Cl/Si0.5Ge0.5(100)-(2×1) at a coverage of one Cl on each dimer atom, etch step (*Ge)SiCl3 + *Ge-Cl → *Ge + *Ge + SiCl4(g) (SiCl4 leaving, with a neighbour's Cl; once the site has reacted with 2 Cl2), at the Si that starts bonded to Cl at 2.07, Cl at 2.07, Cl at 2.08, Cl at 2.68 and Ge at 2.55 Å, whose 2.55 Å bond breaks, 1.22 nm² cell by r2SCAN+rVV10 (remark: includes the strain of a crowded layer; its k-points omit Γ, so the gap may be too wide; one random arrangement of the alloy) → vacuum-aligned HOMO level of the starting slab -6.47 eV, E_LUMO − E_vac of the slab before reaction -4.92 eV
α-cristobalite SiO2(101) with 4.9 single silanols per nm², reaction O-AlMeCl* + NH2 → O-AlCl(CH2)* + NH3 (hydrogen abstraction by a radical; following O-H* + AlMe2Cl → O-AlMeCl* + CH4; the grafted Al is bonded to one O and one OH of the surface), 1.63 nm² cell by r2SCAN+rVV10 → vacuum-referenced highest occupied level of the unreacted slab -7.32 eV, vacuum-referenced LUMO level of the slab prior to the reaction -1.82 eV, surface-normal dipole of the simulation cell at the TS minus that of the surface before reaction (positive outwards) 0.11 e Å
β-Si3N4(10-10) with 4.5 NH2 and 4.5 NH per nm², etch step (*N)SiF3 + HCl(g) → *NH + SiClF3(g) (HCl breaking the last Si-N back bond; once the site has reacted with 2 HF; the site also has a dative bond to *NH2), 1.32 nm² cell by r2SCAN+rVV10 → vacuum-aligned HOMO level of the starting slab -4.98 eV, E_LUMO − E_vac of the slab before reaction -0.89 eV, vacuum-referenced energy of the slab's highest occupied state after reaction and desorption of any volatile product -4.73 eV, lowest unoccupied orbital energy ε_LUMO of the slab relative to E_vac (post-step, any volatile product removed) -0.75 eV
hydroxylated α-Al2O3(0001), with 15.3 bridging OH per nm², reaction O-H* + Ti(C5Me5)(OMe)3 → O-Ti(C5Me5)(OMe)2* + MeOH (first ligand exchange), 1.37 nm² cell by r2SCAN+rVV10 → vacuum-referenced highest occupied level of the unreacted slab -5.57 eV, vacuum-referenced LUMO level of the slab prior to the reaction -0.60 eV, surface-normal dipole of the simulation cell at the TS minus that of the surface before reaction (positive outwards) 0.04 e Å, Hirshfeld partial charge of the reacting H at the TS 0.09 e
(100) germanium with a 2×1 dimer reconstruction and every dimer atom singly Br-terminated, etch step (*Ge)2(*GeBr)GeBr + HF(g) → (*Ge)2GeBrF + *GeHBr (HF breaking the Ge-Ge dimer bond), periodic slab with a lateral area of 1.28 nm² by r2SCAN+rVV10 (remark: its k-points omit Γ, so the gap may be too wide) → vacuum-aligned HOMO level of the starting slab -6.04 eV, E_LUMO − E_vac of the slab before reaction -4.78 eV
Si(100)-(2×1), with one H on each dimer atom, etch step (*Si)2(*SiH)SiH + CF3(g) → (*Si)2(*SiH)Si• + CHF3(g) (CF3• taking H), 1.18 nm² cell by r2SCAN+rVV10 (remark: its k-points omit Γ, so the gap may be too wide) → vacuum-aligned HOMO level of the starting slab -5.25 eV, E_LUMO − E_vac of the slab before reaction -3.56 eV, vacuum-referenced energy of the slab's highest occupied state after reaction and desorption of any volatile product -5.11 eV
hydroxylated monoclinic ZrO2(001), with 7.5 bridging OH per nm², etch step *Zr + *OH + HI(g) → *Zr-I + H2O(g) (HI turning OH into H2O), 1.07 nm² cell by r2SCAN+rVV10 → vacuum-referenced energy of the slab's highest occupied state after reaction and desorption of any volatile product -6.22 eV, lowest unoccupied orbital energy ε_LUMO of the slab relative to E_vac (post-step, any volatile product removed) -3.41 eV, change in supercell dipole along the outward surface normal, from the pre-reaction surface to the post-reaction surface free of gaseous products -0.42 e Å
hydroxylated monoclinic HfO2(001), with 7.6 bridging OH per nm², reaction O-H* + SiH(NMe2)3 → O-SiH(NMe2)2* + HNMe2 (first ligand exchange), 1.06 nm² cell by r2SCAN+rVV10 → vacuum-referenced highest occupied level of the unreacted slab -7.11 eV, vacuum-referenced LUMO level of the slab prior to the reaction -2.31 eV, surface-normal dipole of the simulation cell at the TS minus that of the surface before reaction (positive outwards) 0.35 e Å
clean (010) face of beta-Ga2O3, etch step *Ga + *OH + HF(g) → *Ga-F + H2O(g) (HF turning OH into H2O; once the site has reacted with 1 HF), periodic slab with a lateral area of 1.37 nm² by r2SCAN+rVV10 (remark: the surface is metastable, as it has a lower form) → vacuum-aligned HOMO level of the starting slab -6.53 eV, E_LUMO − E_vac of the slab before reaction -4.67 eV, out-of-plane dipole change per cell at the transition state (relative to the surface before reaction, positive outwards) -0.08 e Å